Compound	Symmetry	System	Functional	Remark	Result
BiNbTe4 (110) surface	Imma	5.7 Å thick film	DFT-HSE06	-	calculated lowest direct bandgap 0.414 eV
PtAu	P4/mmm	-	DFT-PBEsol	doubtful	DOS within ~0.4 eV of E$_F$ 0.798 states/eV per atom